Simulation summary

According to one-shot HSE06 on r2SCAN+rVV10 orbitals and geometries, a free-standing (-111) slab of monoclinic (P21/c) Hf0.5Zr0.5O2 with 6 cation layers (Hf and Zr in alternate planes, bare, doped with 1 Ti for Hf per 44 Å² cell, dopants in the outermost cation layer) (remark: not checked against measurements) has a solution energy relative to rutile TiO2 and monoclinic HfO2 of 0.114 eV per Ti.
According to LDA on r2SCAN+rVV10 geometries, a free-standing (-111) slab of monoclinic (P21/c) HfO2 with 6 cation layers (bare, doped with 1 Ti for Hf per 44 Å² cell, dopants in the middle layers) (remark: not checked against measurements) has a solution energy relative to rutile TiO2 and monoclinic HfO2 of 0.340 eV per Ti and an absolute change in vacuum-level offset upon doping of 0.10 eV.
According to one-shot HSE06 on r2SCAN+rVV10 orbitals and geometries, a free-standing (101) slab of tetragonal (P42/nmc) ZrO2 with 6 cation layers (indexed on a 3.6 × 3.6 × 5.2 Å cell, bare, doped with 1 Ti for Zr per 45 Å² cell, dopants in the outermost cation layer) (remark: not checked against measurements) has a solution energy relative to rutile TiO2 and monoclinic ZrO2 of 0.169 eV per Ti.